Calculated properties

Calculations on CuGa4MnSe8 (copper gallium manganese selenide) (space group #160) ((0001) in-plane biaxial strain of +1.5%) with PBEsol+DMFT yield a largest screened d-shell local moment in the paramagnetic phase of 3.829 μ_B and a largest instantaneous d-shell magnetic moment of 3.963 μ_B.